Computed values

Mo4Ta4W3 (#12), neutral W vacancy (next to 3 Mo, 3 Ta and 2 W), 44-atom supercell, referenced to the pure elements / PET-OMat-S (machine-learned potential) / formation energy E_f: 3.81 eV